DFT results

Formula, Symmetry, Case, Functional, Result
MoTiHf2N2, "Amm2, no. 38", "point defect C_N (next to 4 Hf, 1 Mo and 1 Ti), 1 in every 8 substituted", GGA-PBEsol, substitution energy E_sub 1.8 eV
CsCl-type ruthenium monosilicide, -, "point defect Pb_Si, 1 in every 16 substituted", r2SCAN+SOC, density of electronic states g(E) within roughly 0.4 eV on either side of the Fermi level 0.175 states/eV per atom
RuCeAsO(100) surface, "P4/nmm, no. 129", 8.1 Å thin film, MACE-MPA-0 (machine-learned potential), specific surface energy 1.3 J/m^2
Cd6MgTe7, "R3m, no. 160", -, BLYP, calculated largest gap near EF 0.773 eV; calculated gap between the highest occupied and lowest unoccupied levels 0.773 eV